{"compound": "O vacancy with 2 neighboring O replaced by 2 N, near the a-Al2O3/a-InGa3Zn2O8 interface", "system": "0.7 Å into the amorphous Al2O3 from interface 1", "method": "hybrid DFT (HSE06)", "remark": "one site in one model; the glass itself may hold the carrier; a lower electronic state wasn't relaxed; the defect moves or rebonds away from this site; includes a wider rearrangement of the stack; an unsure charge correction; this method missed its lab check", "trap energy ET − EV for the +6/+4 transition, with respect to the a-InGa3Zn2O8 valence band [eV]": 0.54}
{"compound": "Ti_Ga near the a-HfO2/a-InGa3Zn2O8 interface", "system": "0.5 Å into the amorphous InGa3Zn2O8 from interface 2, at a site bonded to 4 O", "method": "HISS", "remark": "one site in one model; one charge is only metastable; the glass itself may hold the carrier; includes a wider rearrangement of the stack; not converged with the cell's size", "trap energy ET − EV for the +1/0 transition, with respect to the a-InGa3Zn2O8 valence band [eV]": 3.93}